Simulation summary

Calculations on interstitial Li near the interface of SiO2 on Si3N4 (3.2 Å into the amorphous SiO2 from interface 2, bonded to 3 O at charge +1) with r²SCAN (remark: one site in one model; shallow levels aren't counted) yield a q for E_VBM ≤ EF ≤ E_CBM in a-Si3N4 of 1 e.